Simulation summary

Si-Si bond oxidation by peracetic acid in water (Si cluster model SiH₂(OH)-SiH₂F), with 3 extra water molecules treated explicitly, 1 mol L⁻¹ etchant, oxidation via a multistep mechanism / LC-ωPBE-D3(BJ)/SMD//B3LYP-D4 (remark: this method missed its lab check; in ωB97M-V/SMD it lies below a neighboring minimum, so is no barrier from that side) / Gibbs energy of the first transition state relative to the separated reactants (Si-O forms and H transfer, 25 °C): 22.5 kJ/mol
the aqueous oxidation of the Si-H bond of Si(SiH3)(PH2)(OH)-H (a cluster model of silicon with phosphorus) by H2O2, 3 further explicit waters, etchant at 1 mol/L, multistep oxidation / ωB97M-V/C-PCM//B3LYP-D4 (remark: this method missed its lab check; in ωB97M-V/SMD it lies below a neighboring minimum, so is no barrier from that side) / Gibbs energy of the first transition state relative to the separated reactants (Si-O forms and H transfer, 25 °C): 75.0 kJ/mol
Ge(GeH₃)F₂-GeH₃ + CH3COOOH reaction (aqueous Ge-Ge oxidation, cluster model of Ge), with 3 extra water molecules treated explicitly, 1 mol L⁻¹ etchant, oxidation via a multistep mechanism / ωB97M-V/C-PCM//B3LYP-D4 (remark: this method missed its lab check; in ωB97M-V/SMD it lies below a neighboring minimum, so is no barrier from that side) / Gibbs energy of the first transition state relative to the separated reactants (Ge-O forms and H transfer, 25 °C): 44.9 kJ/mol
the aqueous cleavage of the Ge-Si bond of GeH2(SiH3)-SiH3 (a cluster model of SiGe) by HO2⁻ (keeping its O-O bond), 3 further explicit waters, etchant at 1 mol/L, direct path with no adduct / PBE0-D3(BJ)/SMD//B3LYP-D4 (remark: this method missed its lab check; no saddle was found, so a constrained structure stands in for it) / Gibbs energy of the first transition state relative to the separated reactants (Ge-O forms and Ge-Si breaks, 25 °C): 125.4 kJ/mol
the aqueous cleavage of the Si-H bond of Si(OSiH3)3-H (a cluster model of silicon's native oxide) by F⁻, 3 further explicit waters, etchant at 1 mol/L, associative path / ωB97M-V/C-PCM//B3LYP-D4 (remark: this method missed its lab check; in ωB97M-V/SMD it lies below a neighboring minimum, so is no barrier from that side) / Gibbs energy of the first transition state relative to the separated reactants (Si-F forms, 25 °C): 35.6 kJ/mol
the aqueous cleavage of the Ge-Ge bond of GeH(GeH3)F-GeH3 (a cluster model of germanium) by HF2⁻, 3 further explicit waters, etchant at 1 mol/L, associative path / ωB97M-V/C-PCM//B3LYP-D4 (remark: this method missed its lab check; no saddle was found, so a constrained structure stands in for it) / Gibbs energy of the first transition state relative to the separated reactants (Ge-F forms, 25 °C): 53.9 kJ/mol / Gibbs energy of the second transition state relative to the separated reactants (Ge-Ge breaks, 25 °C): 138.3 kJ/mol
aqueous cleavage of the Ge-O bond of Ge(GeH3)3-OH (a cluster model of germanium) by F⁻, associative pathway, 3 additional explicit waters, etchant concentration 1 mol/L / r2SCAN-D4/SMD//B3LYP-D4 (remark: this method missed its lab check; no saddle was found, so a constrained structure stands in for it) / Gibbs energy of the first transition state relative to the separated reactants (Ge-F forms, 25 °C): 65.6 kJ/mol
aqueous-phase reaction of F⁻ with SiH₂(OH)-Si(OH)₃ (Si cluster model) that breaks the Si-Si bond, associative pathway, 3 additional explicit waters, etchant concentration 1 mol/L / r2SCAN-D4/SMD//B3LYP-D4 (remark: this method missed its lab check; the vibrations don't confirm a saddle) / Gibbs energy of the first transition state relative to the separated reactants (Si-F forms, 25 °C): 25.3 kJ/mol
aqueous reaction in which H₂O₂ oxidizes SiF₃-H at its Si–H bond, with 3 extra water molecules treated explicitly, 1 mol L⁻¹ etchant, oxidation via a multistep mechanism / r2SCAN-D4/SMD//B3LYP-D4 (remark: this method missed its lab check; no saddle was found, so a constrained structure stands in for it; in ωB97M-V/SMD it lies below a neighboring minimum, so is no barrier from that side) / Gibbs energy of the first transition state relative to the separated reactants (Si-O forms and H transfer, 25 °C): 21.6 kJ/mol
Si–O bond cleavage in Si(OSiH₃)₂F-OSiH₃ (a cluster model of SiO₂) by OH⁻ in aqueous solution, associative pathway, 3 additional explicit waters, etchant concentration 1 mol/L / DLPNO-CCSD(T)/CBS//B3LYP-D4 plus ωB97M-V/SMD solvation (remark: this method missed its lab check; no saddle was found, so a constrained structure stands in for it) / Gibbs energy of the first transition state relative to the separated reactants (Si-O forms, 25 °C): 48.7 kJ/mol
In–As bond cleavage in In(OH)₂(H₂O)-AsH₂ (a cluster model of InAs) by OH⁻ in aqueous solution, with 3 extra water molecules treated explicitly, 1 mol L⁻¹ etchant, via hydrolysis / ωB97M-V/C-PCM//B3LYP-D4 (remark: this method missed its lab check; no saddle was found, so a constrained structure stands in for it; includes the metal's uptake of water; the metal may hold too few waters) / Gibbs energy of the first transition state relative to the separated reactants (In-As breaks, 25 °C): 48.2 kJ/mol
aqueous-phase hydrolysis of the Si-Ge linkage by water in the SiH(GeH₃)(SiH₃)-GeH₃ cluster representing SiGe, extra explicit H2O: 3, medium: pure water, mechanism: associative / PBE0-D3(BJ)/SMD//B3LYP-D4 (remark: this method missed its lab check; in ωB97M-V/SMD it lies below a neighboring minimum, so is no barrier from that side) / Gibbs energy of the first transition state relative to the separated reactants (Si-O forms and 2 H transfers, 25 °C): 107.1 kJ/mol
the aqueous cleavage of the Si-Si bond of SiF-Si at a corner of a ten-atom cage cut from silicon and capped with H, as on a (111) face (a cluster model of silicon) by F⁻, 3 further explicit waters, etchant at 1 mol/L, associative path / r2SCAN-D4/SMD//B3LYP-D4 (remark: this method missed its lab check; in ωB97M-V/SMD it lies below a neighboring minimum, so is no barrier from that side) / Gibbs energy of the first transition state relative to the separated reactants (Si-F forms, 25 °C): 31.5 kJ/mol
aqueous etching reaction in which HF acts with H₃PO₄ to split the Si–N bond of Si(NH₂)₃-NHSiH₃ (a model cluster for Si3N4), 3 extra explicit H2O, [preassociated etchant] = 1 M, associative mechanism / PBE0-D3(BJ)/SMD//B3LYP-D4 (remark: this method missed its lab check; the vibrations don't confirm a saddle) / Gibbs energy of the first transition state relative to the separated reactants (Si-F forms, 25 °C): 3.6 kJ/mol
the aqueous cleavage of the Ge-O bond of GeH(GeH3)2-OH (a cluster model of germanium) by F⁻, 3 further explicit waters, etchant at 1 mol/L, associative path / r2SCAN-D4/SMD//B3LYP-D4 (remark: this method missed its lab check; no saddle was found, so a constrained structure stands in for it) / Gibbs energy of the first transition state relative to the separated reactants (Ge-F forms, 25 °C): 63.0 kJ/mol / Gibbs energy of the third transition state relative to the separated reactants (Ge-O breaks, 25 °C): 82.6 kJ/mol
breaking of the Ge-O bond in a cluster model of GeO₂, GeCl₂(OH)-OGeH₃, by aqueous H₂O₂ along a pathway that preserves the latter's O-O bond, associative pathway, 3 additional explicit waters, etchant concentration 1 mol/L / r2SCAN-D4/SMD//B3LYP-D4 (remark: this method missed its lab check; in ωB97M-V/SMD it lies below a neighboring minimum, so is no barrier from that side) / Gibbs energy of the first transition state relative to the separated reactants (Ge-O forms and H transfer, 25 °C): 20.0 kJ/mol / Gibbs energy of the second transition state relative to the separated reactants (H transfer, 25 °C): 21.1 kJ/mol
cleavage by aqueous HF of the Nb–N bond in a NbO(OH)₂-NHNbO(OH)₂ cluster modeling the oxidized surface of niobium nitride, 3 added explicit waters, c(etchant) = 1 mol/L, via initial addition of the new group to the metal / LC-ωPBE-D3(BJ)/SMD//B3LYP-D4 (remark: this method missed its lab check; in ωB97M-V/SMD it lies below a neighboring minimum, so is no barrier from that side; the vibrations don't confirm a saddle; includes the metal's uptake of water; the metal may hold too few waters; forms with a further bridge, which can be much lower, were left out) / Gibbs energy of the first transition state relative to the separated reactants (Nb-F forms and H transfer, 25 °C): -49.9 kJ/mol
wet-etch step in which NH₃ in water breaks the Si-F bond of SiF₃-F, associative pathway, 3 additional explicit waters, etchant concentration 1 mol/L / r2SCAN-D4/SMD//B3LYP-D4 (remark: this method missed its lab check; no saddle was found, so a constrained structure stands in for it; in ωB97M-V/SMD it lies below a neighboring minimum, so is no barrier from that side) / Gibbs energy of the first transition state relative to the separated reactants (Si-O forms and 2 H transfers, 25 °C): 29.1 kJ/mol
aqueous reaction GeH₃-OH + HF (Ge-O bond cleavage), associative pathway, 3 additional explicit waters, etchant concentration 1 mol/L / r2SCAN-D4/SMD//B3LYP-D4 (remark: this method missed its lab check; in ωB97M-V/SMD it lies below a neighboring minimum, so is no barrier from that side) / Gibbs energy of the first transition state relative to the separated reactants (Ge-F forms and 2 H transfers, 25 °C): 53.0 kJ/mol / Gibbs energy of the second transition state relative to the separated reactants (2 H transfers, 25 °C): 51.8 kJ/mol
breaking of the Si-N bond by HF₂⁻(aq) in SiN_x modeled as the cluster SiF₃-N(SiH₃)₂, associative pathway, 3 additional explicit waters, etchant concentration 1 mol/L / ωB97M-V/C-PCM//B3LYP-D4 (remark: this method missed its lab check; in ωB97M-V/SMD it lies below a neighboring minimum, so is no barrier from that side) / Gibbs energy of the first transition state relative to the separated reactants (Si-F forms and H transfer, 25 °C): 31.4 kJ/mol
breaking of the Si-O bond by H2O attack on Si(CH₃)(OH)₂-OSiH₃ (a molecular model of low-k organosilicate) in aqueous media, extra explicit H2O: 3, medium: pure water, mechanism: associative / DLPNO-CCSD(T)/CBS//B3LYP-D4 plus ωB97M-V/SMD solvation (remark: this method missed its lab check; in ωB97M-V/SMD it lies below a neighboring minimum, so is no barrier from that side) / Gibbs energy of the first transition state relative to the separated reactants (Si-O forms and 2 H transfers, 25 °C): 114.8 kJ/mol / Gibbs energy of the second transition state relative to the separated reactants (Si-O breaks and H transfer, 25 °C): 110.6 kJ/mol
oxidation of the Si–Si bond in the silicon cluster model Si(SiH₃)₂F-SiH₃ by HO₂⁻ in aqueous solution, with 3 extra water molecules treated explicitly, 1 mol L⁻¹ etchant, oxidation via a multistep mechanism / ωB97M-V/C-PCM//B3LYP-D4 (remark: this method missed its lab check; no saddle was found, so a constrained structure stands in for it) / Gibbs energy of the first transition state relative to the separated reactants (Si-O forms, 25 °C): 20.4 kJ/mol
aqueous SiF₃-OSi(OSiH₃)₃ + H₃PO₄ reaction (Si–O cleavage, SiO₂ cluster model), associative pathway, 3 additional explicit waters, etchant concentration 1 mol/L / r2SCAN-D4/SMD//B3LYP-D4 (remark: this method missed its lab check; in ωB97M-V/SMD it lies below a neighboring minimum, so is no barrier from that side) / Gibbs energy of the first transition state relative to the separated reactants (Si-O forms, 25 °C): 14.1 kJ/mol / Gibbs energy of the second transition state relative to the separated reactants (H transfer, 25 °C): 26.6 kJ/mol
aqueous cleavage of the Si-O bond of Si(CH=CH2)(OH)2-OSiH3 (a cluster model of a low-k film or a silane's monolayer) by water, extra explicit H2O: 3, medium: pure water, mechanism: associative / ωB97M-V/SMD//B3LYP-D4 (remark: this method missed its lab check; in ωB97M-V/SMD it lies below a neighboring minimum, so is no barrier from that side) / Gibbs energy of the first transition state relative to the separated reactants (Si-O forms and 2 H transfers, 25 °C): 95.7 kJ/mol / Gibbs energy of the second transition state relative to the separated reactants (Si-O breaks and H transfer, 25 °C): 93.7 kJ/mol